Computed values

We ran PET-OMat-S (machine-learned potential) on Bi₃In₂Sb (No. 187) (remark: doubtful: the cell and its end members may not have kept one structure) and found that its mixing enthalpy with respect to P6/mmm InBi₂ and P6/mmm InSb₂ is 4.954 meV atom⁻¹.